DFT results

crystal & theory & remark & material density [g/cm³] & E [GPa] & average coordination number Z & avg. bond length [Å] & formation energy per atom (E_form) [eV per atom] \\
\hline
Ge25Sb43Te32 glass & r2SCAN+rVV10 & a learned potential made the glass & 5.863 & 31.238 & 3.023 & 2.779 & 0.087 \\